DFT results

crystal & symmetry & system & functional & electron affinity [eV] & experiment \\
\hline
matlockite-type CaClF & - & (113) face, outermost layer Cl, subsurface Ca, from the bulk band edges & r²SCAN & 1.1 & - \\
columbite-type NiV2O6 & Pbcn & (110) surface, ending in O over O and NiV, from the bulk band edges & r2SCAN+U & 6.2 & - \\
barium silicide (Ba₂Si) & Pnma & (101) face, outermost layer Ba, subsurface BaSi, from the bulk band edges & r²SCAN & 1.7 & - \\
KNa2FeO3 & Pnma & (100) surface, ending in half a plane of Na4O2 over KFeO, from the bulk band edges & r2SCAN+U & 0.1 & - \\
cadmium sulfide (CdS) & R3m & (10-14) face, outermost layer Cd, subsurface Cd and S, from the bulk band edges & HSE06 & 3.9 & CdS (P63mc): electron affinity = 4.5 eV (approximate value) \\
perovskite GdScO₃ & - & (100) face, outermost layer 2 O, subsurface GdO, from the bulk band edges & HSE06 & 0.9 & - \\
thallium niobium sulfide (Tl₄Nb₂S₁₁) & P-1 & (110) face, outermost layer TlS₃, subsurface Tl, from the bulk band edges & HSE06 & 3.4 & - \\
Sr3CaGe2 & Ibam & (121) surface, ending in Sr over Sr and SrCa, from the bulk band edges & r²SCAN & 1.8 & - \\
CaSiP2 & I-42d & (101) surface, ending in half a plane of P over Ca, from the bulk band edges & r²SCAN & 2.6 & - \\
VFe4AlSi2 & R-3m & (10-11) surface, ending in Al over Fe, from the bulk band edges & HSE06 & 2.4 & - \\
strontium yttrium iron oxide (Sr₃YFeO₆) & R-3c & (11-20) face, outermost layer 2 Sr, subsurface 2 O, from the bulk band edges & HSE06 & 0.7 & - \\
MgB₁₂C₂ & Imma & (010) face, outermost layer half a layer of Mg, subsurface BC, from the bulk band edges & r²SCAN & 2.8 & - \\